Simulation summary

Formula & Symmetry & System & Method & Electron affinity (EA) [eV] \\
\hline
SrCdAsI & R-3m & sheet, 1L & HSE06+D3 & 4.47 \\
InAl3As3Sb & R3m & (11-20) face, 6.3 Å thick layer & SCAN+rVV10 & 4.87 \\
BaCaCdPAs & Cmc2_1 & (110) face, 12.7 Å thick layer & SCAN & 1.93 \\
tetragonal yttrium orthoniobate & - & (001) face, 8.2 Å thick layer & r2SCAN+D3(BJ) & 3.37 \\
TeSe2 & R-3m & sheet, 3-layer-thick film & rVV10 & 5.54 \\
Ga2SnI6 & R3 & sheet, 1 layer & rVV10 & 4.11 \\
barium magnesium sulfide BaMgS2 & Pnma & (100) face, 14.3 Å thick layer & r2SCAN & 3.68 \\
tungsten tin sulfide W4SnS10 & Cm & sheet, 1L & HSE06+D3(BJ) & 5.53 \\
ilmenite-type ZnTiO3 & R-3 & (10-11) surface, 8.4 Å film & HISS & 3.04 \\
strontium manganese zirconium nitride SrMnZrN3 & - & (110) film, ~9 Å thick, indexed on the ordered crystal's axes, outermost Sr replaced by Ca & PBEsol & 3.19 \\
rubidium thallium bromide Rb2TlBr3 & Immm & (010) face, 10.1 Å thick layer & TM & 1.67 \\
rubidium cadmium iridium chloride RbCdIrCl6 & P312 & (11-20) face, 13.0 Å thick layer & r2SCAN & 5.16 \\
SrPo (strontium polonide) & Fm-3m & (001) face, 16.9 Å thick layer & v2-sregTM & 2.68 \\
thallium zirconium selenide Tl2ZrSe3 & P2_1/m & (010) face, 4.0 Å thick layer & HSE06 & 3.35 \\
rubidium strontium chloride RbSrCl3 & Pnma & (001) face, 7.6 Å thick layer & r2SCAN+SOC & 1.68 \\
AgGaO2 & Pna21 & (010) surface, 3.5 Å film & r2SCAN & 4.69 \\